Computed values

## Sc2BiSbO8 (Cmmm), (010) surface, 10.4 Å film
DFT-r2SCAN results
electron affinity χ: 6.58 eV

## ZnHg3S4 (#215), Cd dopant on a Zn site, 1 in 4
DFT (LDA) results
calculated HOMO-LUMO energy gap ΔEHL: 0.000 eV